compound, symmetry, functional, remark, result
MnFe₂B₄, Immm, DFT-r2SCAN, not an altermagnet, spin polarisation of a current along its best direction 0.00 %; largest altermagnetic splitting 0.00 eV; mean altermagnetic splitting 0.000 eV
FeSbO₄, P2₁/c, r²SCAN+U, -, spin polarisation of a current along its best direction 0.00 %; largest altermagnetic splitting 0.00 eV; mean altermagnetic splitting 0.000 eV; lead of the best altermagnetic order over the best other -3.8 meV per magnetic atom
CrVSiO₄F, C2/c, DFT-r2SCAN, not an altermagnet, spin polarisation of a current along its best direction 0.00 %; largest altermagnetic splitting 0.00 eV; mean altermagnetic splitting 0.000 eV
YZr4O9, P1, DFT-r2SCAN, not an altermagnet, spin polarisation of a current along its best direction 0.00 %; largest altermagnetic splitting 0.00 eV; mean altermagnetic splitting 0.000 eV
SrN2, I4/mmm, DFT-r2SCAN, not an altermagnet, spin polarisation of a current along its best direction 0.00 %; largest altermagnetic splitting 0.00 eV; mean altermagnetic splitting 0.000 eV
Ni₂MnO₂(BO₃), Pbam, r²SCAN+U, -, spin polarisation of a current along its best direction 0.00 %; largest altermagnetic splitting 0.00 eV; mean altermagnetic splitting 0.000 eV; lead of the best altermagnetic order over the best other -1.7 meV per magnetic atom
Mn₆C₂N, I4₁/amd, r²SCAN+rVV10, -, spin polarisation of a current along its best direction 21 %
FeTiO3F, Pc, r²SCAN+U, not an altermagnet, spin polarisation of a current along its best direction 0.00 %; largest altermagnetic splitting 0.00 eV; mean altermagnetic splitting 0.000 eV
RbKMnV₂O₇, P4₂/mnm, r²SCAN+U, -, spin polarisation of a current along its best direction 0.00 %; largest altermagnetic splitting 0.00 eV; mean altermagnetic splitting 0.000 eV; lead of the best altermagnetic order over the best other -0.1 meV per magnetic atom